First-principles data

With GGA-PBEsol, we obtain for randomly distributed substitutional Sn on W sites in W (No. 229) (6.0 per 100 lattice sites) a shortest distance from Sn to the nearest Sn of 2.86 Å, a shortest distance from Sn to the nearest W of 2.71 Å and a shortest distance from W to the nearest W of 2.60 Å.